{"compound": "BaCuAlSi2", "space_group": "I-4m2", "method": "SG4", "lowest optical phonon frequency at Γ (imaginary shown as negative) [cm⁻¹]": 51.54}
{"compound": "K2TeO3", "space_group": "Cc", "method": "DFT (PBEsol)", "crystallographic density Dx [g cm⁻³]": 3.599, "mean nearest-neighbour distance [Å]": 2.157, "lattice constant a [Å]": 6.287, "b-axis lattice constant [Å]": 11.70, "cell length c [Å]": 6.604, "angle β between the conventional lattice vectors a and c [deg]": 105.4}
{"compound": "CaMn2O8", "space_group": "P-3m1", "method": "rVV10", "V/N [Å³ per atom]": 14.5}
{"compound": "MgLuNO", "space_group": "P4/mmm", "method": "DFT (PBEsol)", "lowest optical phonon frequency at Γ (imaginary shown as negative) [cm⁻¹]": 147.5}
{"compound": "Ba2SrNBi", "space_group": "P4/mmm", "method": "AM05", "bulk elastic modulus [GPa]": 40}
{"compound": "CdSn2Br6", "space_group": "C2/m", "method": "rVV10", "effective mass of electrons [m_e]": 0.54}
{"compound": "LaPtGe2Sn", "space_group": "I4mm", "method": "SevenNet-l3i5 (machine-learned potential)", "G_Hill [GPa]": 5.04, "VRH Young's modulus [GPa]": 14.83, "elastic stiffness coefficient c11 [GPa]": 104.8, "elastic stiffness coefficient c12 [GPa]": 82.54, "elastic stiffness coefficient c13 [GPa]": 75.27, "elastic stiffness coefficient c33 [GPa]": 103.6}
{"compound": "plutonium trichloride", "space_group": "P63/m", "system": "(0001) plane strained biaxially by +4.5%", "method": "WC", "magnetic moment per atom [μB per atom]": 1.25}
{"compound": "Ca3GaO", "space_group": "Pm-3m", "system": "-0.8% biaxial strain in the (001) plane", "method": "HSEsol", "density of states within about 0.2 eV of the Fermi energy [states/eV per atom]": 0.525}
{"compound": "Nb2TiSiC4", "space_group": "P3m1", "system": "+3% shear deformation between [1-100] and [0001]", "method": "DFT (PBEsol)", "lowest optical phonon frequency at Γ (imaginary shown as negative) [cm⁻¹]": 82.88}
{"compound": "InGeO3", "space_group": "P-31m", "method": "DFT-LDA", "effective mass of electrons [m_e]": 0.24}
{"compound": "IrRh", "space_group": "P4/mmm", "method": "HSE06 hybrid DFT", "remark": "doubtful: it includes the strain energy of another functional's geometry", "formation energy [eV per atom]": 0.01}